Simulation summary

compound & system & theory & remark & ¹⁷O quadrupole coupling constant (C_Q) [MHz] \\
\hline
amorphous InGaZnO4 of low density (5.24 g/cm³) & O atom (bonded to 2 In, 1 Ga and 1 Zn; 2.41 Å from the defect) at an O vacancy (charge +2; the missing O was bonded to 2 In and 2 Zn; nearest metals In at 2.0 Å, Zn at 2.2 Å, Zn at 2.3 Å, Ga at 3.4 Å and Ga at 3.8 Å) & LAK on r2SCAN geometries & such values missed their lab check; a learned potential made the glass; includes a lasting rearrangement of the glass & 3.46 \\